Computed values

Within PBEsol on HSE06 geometries, a divacancy (V2) (V_Si–V_Si) in diamond cubic elemental silicon [Fd-3m, #227] (charge +1, spin 1/2, about C2h symmetry, nucleus: Si with 4 Si at 2.35 to 2.37 Å, 5.91 Å from the atom with the most spin, mean of 4 alike) (remark: the ground state is unsure; not the lowest state that a search found) is found to have a net spin within the atom's Voronoi cell of 0.010 electrons.

B on C's site next to interstitial C in 4H-SiC [P63mc] (4H polytype, charge 0, spin 1/2, on the quasi-cubic site of C, about Cs symmetry, nucleus: C with 1 B at 1.39 Å and 2 Si at 1.77 Å, with the most spin) was studied in r2SCAN on HSE06 geometries (remark: this charge is never the stable one), where its net spin within the atom's Voronoi cell equals 0.460 electrons.

Ta on Hf's site in monoclinic HfO2 [P21/c] (charge 0, spin 1/2, about C1 symmetry, nucleus: Ta with 7 O at 2.01 to 2.22 Å, part of the defect and with the most spin) was studied in r2SCAN on HSE06 geometries, where its net spin within the atom's Voronoi cell equals 0.649 electrons.